Simulation summary

crystal	symmetry	system	method	remark	valence band maximum below the vacuum level [eV]	experiment
AlN	F-43m	(110) surface, 4.6 Å film	HSE06	-	5.83	AlN (P63mc): ionisation energy 9.5 eV (air-exposed epitaxial film, unchanged after sputter and anneal, synchrotron ARUPS)
MoS$_2$ (molybdenum sulfide)	-	sheet	PBE	-	5.92	-
PbSnSeS	-	sheet	r2SCAN	doubtful	4.09	-
KI	Fm-3m	(001) surface, 18.0 Å film	HSE06@PBE	-	6.41	KI (Fm-3m): ionisation energy 7.19 eV (photoelectric threshold)